DFT results

GaIn4As3P2 (R3m), at 1 GPa
functional: PET-OMat-S (machine-learned potential)
lowest optical phonon at the zone centre (negative if imaginary): 33.15 cm⁻¹

Hg3SbAs2P3 (Cm)
functional: r2SCAN+D3(BJ)
formation energy: 0.1 eV per atom

Pb3SnS4 (R-3m), at 8 GPa
functional: r2SCAN
volume: 23 Å³ per atom

FePd2Rh (I-4m2), at 4 GPa
functional: r2SCAN
lattice constant a: 3.846 Å
lattice constant c: 7.501 Å
density: 11.12 g/cm³
mean distance to the nearest neighbour: 2.686 Å
mean distance from the Pd site to its 12 nearest neighbours: 2.697 Å

VPd2Pt (P4/mmm)
functional: SCAN
remark: doubtful: it includes the strain energy of another functional's geometry
energy of mixing from VPt3 and VPd3 in the Pm-3m structure: -37.20 meV/atom

CaF2-type NiSi2
functional: PBEsol
lowest optical phonon at the zone centre (negative if imaginary): 310.3 cm⁻¹
electron-phonon coupling constant λ: 0.269
electrons' mean free path at 300 K: 13.48 nm

Ni3ZnAl2 (P4/mmm)
functional: GAM
calculated band gap: 0.0 eV

PtCu2In (P4/mmm)
functional: PBEsol
bulk modulus: 165 GPa

PdGe2TeS4Se (P1), on the lattice of PdPt2TeS4Se
functional: rev-vdW-DF2
density of states within about 0.2 eV of the Fermi level: 0.208 states/eV per atom

Sr2SnO2SeS (Cm)
functional: r2SCAN+D3(BJ)-ATM
hole mass (harmonic mean over directions): 1.062 m_e

K2YO6Cl (Fm-3m)
functional: r2SCAN
formation energy: -1.2 eV per atom

CdRuPdIn (F-43m), on the lattice of MgRuPdIn
functional: r2SCAN
remark: without LO-TO splitting
highest zone-center phonon: 201 cm⁻¹